First-principles data

DFT-PBEsol predicts that Sc-site Ti (11-fold site) in Sc$_{4}$Pt$_{2}$Zn intermetallic (R$\bar{3}$m) (1 out of 16) has a ΔE$_{sub}$ of 0.92 eV. PBEsol+DMFT gives GeRuSi (P4/nmm) a largest lasting magnetic moment of any d shell in the paramagnetic regime of 0.073 Bohr magnetons, a maximum instantaneous local moment of a d shell of 1.413 Bohr magnetons and a m*/m$_{band}$ of 1.100. DFT-HSE06 predicts that a neutral Se monovacancy in AsScSeY (R3m) (52-atom supercell, referenced to the pure elements) (remark: doubtful: it includes the strain energy of another functional's geometry) has an E$_{f}$ of 4.71 eV. HISS predicts that the (100) facet of cesium gadolinium telluride (CsGdTe$_{4}$) (P4/nbm) (10.2 Å thick film) has an IP of 5.01 eV. DFT-r2SCAN gives a neutral Ta-on-Ti antisite defect in Ti$_{2}$TaSn intermetallic (P4/mmm) (32 atoms/cell) an average outward breathing displacement of the defect's nearest neighbours of 0.002 Å and a maximum host-atom displacement of 0.031 Å. PET-MAD-S 1.6+D3(BJ) (machine-learned potential) gives Al-site Hg (site 4 of 4) in ordered Ga$_{0.125}$Al$_{0.875}$As (Amm2) (1 out of 21) a ΔE$_{sub}$ of 1.83 eV. DFT-r2SCAN gives hafnium zirconium gallium silicide (Hf$_{2}$Zr$_{2}$GaSi) (C2) a polycrystalline transverse sound velocity of 3.008 km s⁻¹ and a θ$_{D}$ from the mean sound velocity of 368.8 K. HSE12s gives Ba$_{2}$Ca$_{3}$Ag$_{2}$ intermetallic (C2/m) a theoretical electronic band gap of 0.00 eV. r2SCAN+SOC predicts that the (100) facet of CrB-type GaSc (4.0 Å thick film) has an electron work function of 3.40 eV. PET-OMat-S (machine-learned potential) predicts that Ru$_{7}$Rh$_{2}$Ni intermetallic (P3m1) has an elastic stiffness constant C$_{44}$ of 113.6 GPa and an isotropic Poisson ratio (VRH) of 0.277. AM05 gives the (010) facet of HfNb$_{11}$ intermetallic (Cmmm) (7.0 Å thick film) an electron work function of 4.14 eV. DFT-r2SCAN gives a neutral As-on-P antisite defect (site 3 of 4) in As$_{2}$Ga$_{5}$InP$_{4}$ (Cm) (36 atoms/cell) an average outward breathing displacement of the defect's nearest neighbours of 0.059 Å and a maximum host-atom displacement of 0.067 Å. DFT (LDA) predicts that a (010) film of GaAlN2 (about 8 Å thick, with B for the outermost Ga) has an IP of 5.44 eV. BEEF-vdW predicts that neutral nitrogen in an interstitial position (N_i) in Mo12IrNiAl2 (Pmm2) (32-atom host supercell, chemical potentials taken from the elemental phases) (remark: doubtful: it includes the strain energy of another functional's geometry) has an E$_{f}$ of 1.28 eV. DFT-HSE06 predicts that In substituting for Hg in AgHg2AlTe4 (I-42m) (6.25% In) has a theoretical largest gap near E$_{F}$ of 0.844 eV and a theoretical HOMO-LUMO energy gap ΔE$_{HL}$ of 0.000 eV. PET-OMat-S (machine-learned potential) predicts that stage-2 lithiated graphite (C$_{12}$Li) (remark: doubtful: it includes the strain energy of another functional's geometry) has a ΔH$_{f}$ of -0.14 eV/atom. Experiment gives bulk BTi (Pnma) a band gap of 0 eV (a metal, no gap). DFT-PBEsol gives the (100) facet of CrB-type BTi (4.9 Å thick film) a theoretical electronic band gap of 0.00 eV. DFT-r2SCAN predicts that Mg2PtAg2Pd (Pm) has a density of 9.555 g/cm³, a mean NN distance of 2.761 Å, an avg. distance from Pd to its 12 NNs of 2.865 Å and an avg. distance from Ag to its 12 NNs of 2.848 Å. DFT-PBEsol predicts that the (010) facet of strontium arsenide (Sr$_{3}$As$_{2}$) (Immm) (8.9 Å thick film) has a theoretical electronic band gap of 0.16 eV. SevenNet-0 (machine-learned potential) predicts that NaSe (P63/mmc) has a mean atomic volume of 26.1 A^3/atom. mBEEF predicts that a neutral P vacancy in BaPd2PAs (I4/mmm) (30-atom cell, from the pure elements) (remark: doubtful: it includes the strain energy of another functional's geometry) has an E$_{f}$ of 0.67 eV. DFT-PBEsol gives Ti$_{3}$AlIr$_{4}$Co$_{16}$ intermetallic (P$\bar{4}$3m) (remark: doubtful) a reflectance R at λ = 589 nm of 60.48 %, a n(589 nm) of 3.532, an extinction coefficient κ (λ = 589 nm) of 3.900, a n(193 nm) of 1.079 and an extinction coefficient κ (λ = 193 nm) of 2.122. r2SCAN+rVV10 gives the (110) surface of Sr3PbTe4 (P4/mmm) (16.4 Å film) a theoretical lowest direct band-gap energy E$_{dir}$ of 1.726 eV. DFT-HSE06 predicts that the (110) facet of Cl$_{4}$F$_{2}$Rb$_{2}$V (C2/m) (5.6 Å thick film) has a magnetic moment per atom of 0.11 μB/atom.